α-cristobalite SiO2(101) surface with 4.9 single silanol groups per nm², band of the C-C stretch of CH3 bonded to C (mixed with the rock of CH3 bonded to C; the higher in wavenumber of 2 such; 2 modes per cell) at the reacting site after the step O-SiMe3* + [AlMe2(OiPr)]2 → O-Al2Me3(OiPr)2* + SiMe4 (earlier: SiMe3(NMe2) binds at O-H and loses NMe2 as HNMe2), 1.6 nm² cell | rev-vdW-DF2 (remark: such values missed their lab check in r2SCAN+rVV10; the product may have lower forms) | harmonic band position averaged over modes with intensities as weights 1131 cm^-1
bare Ru(0001), band of the W-F stretch of F bonded to Ru and W (2 modes per cell) at the reacting site after the step WF4* → WF3* + F* (earlier: WF6 dissociates at its bond to F, then the fragment gives F to the face), 1.0 nm² cell | r2SCAN+rVV10 (remark: such values missed their lab check in r2SCAN+rVV10; the product may have lower forms) | harmonic band position averaged over modes with intensities as weights 513 cm^-1
β-phase Si3N4 (0001) surface with areal densities of 6.0 OH/nm² and 6.0 NH/nm², band of the N-H stretch of hydrogen-bonded NH bonded to two Si (one mode per cell) at the reacting site after the step O-H* + HfCl4 → O-HfCl3* + HCl, 1.5 nm² cell | HSE06-D3(BJ) (remark: such values missed their lab check in r2SCAN+rVV10; the product may have lower forms) | band position (harmonic approximation) 3544 cm^-1